compound, method, remark, result
BaPdS2(110) [Cmcm] on HfO2(111) [Fm-3m], r²SCAN+rVV10, -, W_sep 0.56 J/m2; minimum interfacial distance 2.63 Å; interfacial dipole -1.30 eV
Mo2N(100) [I41/amd] on WC(10-10) [P-6m2], r²SCAN+rVV10, -, W_sep 5.97 J/m2; minimum interfacial distance 2.15 Å; work function difference (film minus the substrate) -1.49 eV
Au(111) bonded to GeO2(110) (rutile structure), r²SCAN+rVV10, this method failed a lab check: a work of adhesion's change between two substrates, W_sep 0.74 J/m2; work of adhesion W_ad (at most 2γ_metal) 0.74 J/m2; θ_c 113 deg
BaSe3(001) [P-421m] on LaAlO3(100) [Pm-3m], r²SCAN+rVV10, -, W_sep 1.17 J/m2; minimum interfacial distance 2.62 Å; interfacial dipole 2.97 eV
Re(0001) bonded to Ta2C(0001) (anti-CdI2 structure), r²SCAN+rVV10, -, W_sep 5.76 J/m2; work of adhesion W_ad (at most 2γ_metal) 5.76 J/m2; θ_c 37 deg; interface distance d_int 2.37 Å
AgMg(110) bonded to Sc2O3(110) (bixbyite structure), r²SCAN+rVV10, this method failed a lab check: a work of adhesion's change between two substrates, W_sep 0.98 J/m2; work of adhesion W_ad (at most 2γ_metal) 0.98 J/m2; θ_c 96 deg
R32 Ni3Se2(10-11) on F-43m AlAs(110), r²SCAN+rVV10, this method failed a lab check: work of separation, W_sep 0.72 J/m2
Pbcn W2C(010) on P63/mmc Nb2GaC(0001), r²SCAN+rVV10, -, W_sep 5.31 J/m2; minimum interfacial distance 2.17 Å; work function difference (film minus the substrate) -0.04 eV
Ia-3 La2O3(110) on P-3m1 CaMg2As2(0001), r²SCAN+rVV10, -, W_sep 1.14 J/m2; minimum interfacial distance 1.96 Å; interfacial dipole -2.04 eV
InSe(0001) [P-6m2] on GaAs(111)B [F-43m], r²SCAN+rVV10, -, W_sep 0.35 J/m2; minimum interfacial distance 2.55 Å; interfacial dipole -0.54 eV
YSi2(10-10) [P6/mmm] on Y3Al5O12(100) [Ia-3d], r²SCAN+rVV10, this method failed a lab check: work of separation, W_sep 1.35 J/m2
Ti2AlN(0001) [P63/mmc] on Dy2O2Te(103) [I4/mmm], r²SCAN+rVV10, this method failed a lab check: work of separation, W_sep 2.21 J/m2